AgY3Ca3S8 [#166], neutral Ag self-interstitial (Ag_i), 30-atom host supercell, chemical potentials taken from the elemental phases / LAK (remark: doubtful: it includes the strain energy of another functional's geometry) / energy of formation: 0.3 eV
Cd3HgZn2S6 [P3m1], P substituting for S (site 5 of 6), 1 in 18 / HSE06 hybrid DFT (remark: doubtful) / net μ_spin per cell: 0.000 μ_B / largest single-site spin moment (m_max): 0.000 μ_B
In2Pd (100) [#140], d_slab = 9.8 Å / r2SCAN meta-GGA / computed band gap Eg: 0.0 eV
Hf3S4Te2 [P3m1], Nb substituting for Hf (site 2 of 3), 1 in 12 / EV93 / density of states within about 0.4 eV of the Fermi energy: 0.279 states/eV per atom
cubic Al3Ti, Ga substitutional on Al (Ga_Al), 1/48 substitution / DFT (PBEsol) / density of states within about 0.4 eV of the Fermi energy: 0.539 states/eV per atom
Pt5Se7Te3 [Cm], neutral Te-on-Se antisite (site 3 of 7), 45-atom cell / r2SCAN+D3(BJ) / density of states within about 0.4 eV of the Fermi energy: 0.299 states/eV per atom
VSrO3 [#11], Bi substitutional on vanadium (Bi_V), 1/6 substitution / r2SCAN+D3(BJ) (remark: doubtful: it includes the strain energy of another functional's geometry) / energy of substitution: 5.1 eV
GaIn5P4Sb2 [#156], neutral In vacancy (V_In) (site 5 of 5), 36-atom host supercell, chemical potentials taken from the elemental phases / DFT-LDA (remark: doubtful: it includes the strain energy of another functional's geometry) / energy of formation: 1.9 eV